Q: What does HSE06 give for C18H14Cl2N2Zn (P-1)?
A: The calculated lowest direct bandgap is 3.73 eV and the calculated band gap in the presence of spin-orbit coupling is 3.68 eV.

Task: estimate the r2SCAN result for AuBa₅Ni (C2/c, monoclinic).
Answer: density of states at the Fermi level with spin-orbit coupling 0.61 per eV per atom